Crystal	Space group	System	Functional	Result
tetragonal NaCu2SbSe4	I-42m	-	HSE06	net magnetic moment μ 0.00 μ_B/atom
monoclinic Ti7Ta3C8	Pm	-	PBEsol	crystal density 8.11 g cm⁻³; energy relative to competing phases 35 meV per atom; electronic DOS g(EF) 0.245 per eV per atom
tetragonal gallium antimonate (GaSbO4)	P-421m	temperature: 300	HSE06	phonon thermal conductivity along c at 300 K from Boltzmann transport calculations with the HSE06 hybrid functional 26.68 W/(m K)
La2Th3O9	I-4m2	-	HSE06	calculated band gap 4.41 eV
orthorhombic ZrSn3O8	Pmn21	-	r2SCAN	E_f -2.32 eV per atom
orthorhombic ZnSi2PN5	Cmc21	-	r2SCAN	average volume per atom 10.5 Å³/atom
trigonal KCoPt2O6	P-31m	-	r2SCAN+U	E_f -1.10 eV per atom
Ca2CuWO6	P-1	-	r2SCANh	average volume per atom 11.6 Å³/atom
orthorhombic strontium metaborate (SrB2O4)	Pccn	-	HSE06	calculated Eg (direct) 7.38 eV
orthorhombic K3CuSn2Si2(110) surface	Pmmn	-	r2SCAN	γ_surf 0.27 J/m²
Os4AlSi3	P4/mmm	start: PBEsol	G0W0 from PBEsol	τe at 2 eV (G₀W₀, PBEsol starting point) 12.5 fs; inelastic mean free path λ for electrons at 2 eV from one-shot GW with a PBEsol starting point 4.6 nm; quasihole lifetime at 2 eV from one-shot GW on top of PBEsol 7.2 fs; PBEsol+G₀W₀ inelastic mean free path (IMFP) of 2 eV holes 3.0 nm; inelastic mean free path λ for electrons at 5 eV from one-shot GW with a PBEsol starting point 2.6 nm
NaLiCa4Sb2O2	I4/mmm	-	r2SCAN+rVV10	crystal density 3.83 g cm⁻³; energy relative to competing phases 40 meV per atom; cohesive energy Ec 4.19 eV per atom
orthorhombic MgAl4SiP6	I212121	-	HSE06	calculated band gap 2.18 eV
rhombohedral Ca2Al3C4	R-3m	-	Meep, on r2SCAN with the gap of HSE06	wire-grid PER at 193 nm 34.7 dB; transmission of the wire grid at 193 nm 23 %
PdPo	P63/mmc	-	r2SCAN	crystal density 11.15 g cm⁻³; energy relative to competing phases -26 meV per atom; cohesive energy Ec 3.41 eV per atom; electronic DOS g(EF) 0.48 per eV per atom
orthorhombic Cu3Zn2Ga	Pmma	-	r2SCAN, from the Fermi surface	mean plasma frequency 8.14 eV
monoclinic Si13As9(101) surface	P2/m	-	r2SCAN	γ_surf 0.22 J/m²
tetragonal rhodium vanadate (RhVO4)	I41md	-	r2SCAN+U with the gap of HSE06, with independent particles	film k at 365 nm 1.65; refractive index n of the film at 365 nm 2.36
trigonal HfNb2C3	P-3m1	spin-orbit: if heavy	the Boltzmann equation for a metal (r2SCAN, scaled by Ziman's formula, with PBEsol's spin-orbit correction)	Ziman resistivity ρe-ph at T = 77 K (r²SCAN plus SOC correction, if any) 3.25 μΩ-cm
tetragonal CaAl2SiS6	P4/ncc	-	HSE06	dominant Raman peak frequency from the HSE06 hybrid functional 407 cm^-1; absolute Raman efficiency of the dominant line above 50 cm⁻¹ at the HSE06 level 432.9 10⁻⁹ per cm and steradian; total Raman scattering efficiency above 50 cm⁻¹ (HSE06, LO modes excluded) 1126.3 10⁻⁹ per cm and steradian; fraction of the total integrated Raman intensity in the strongest peak (HSE06) 38 %; highest zone-centre vibrational wavenumber from HSE06, excluding the LO shift 595 cm^-1
hexagonal SiN2	P-6m2	-	r2SCAN	average volume per atom 7.8 Å³/atom
AcTa2O6	Pmma	-	r2SCAN+rVV10	crystal density 8.91 g cm⁻³; cohesive energy Ec 7.47 eV per atom; electronic DOS g(EF) 0.218 per eV per atom
tetragonal strontium orthostannate (Sr2SnO4)	P42/ncm	(001) facet	r2SCAN	valence band maximum below the vacuum level 4.41 eV
monoclinic In3S2	C2/m	temperature: 900, bands: hse06, carriers: holes, doping: 19	AMSET without the carriers' screening of phonons (r2SCAN's bands fitted to HSE06's, with spin-orbit coupling)	Seebeck coefficient calculated with AMSET at 900 K and a hole concentration of 10¹⁹ cm⁻³ 413 μV K⁻¹; AMSET power factor S²σ at optimal hole doping at 900 K 3.5 μW/(cm K²); p-type PF_max (AMSET, best axis, 900 K) 4.8 μW/(cm K²); AMSET peak σS² along the most favorable axis divided by σS² along the least favorable axis at equal p-type doping and 900 K 1.9; maximum p-type thermoelectric figure of merit at 900 K (assumed κL) 0.27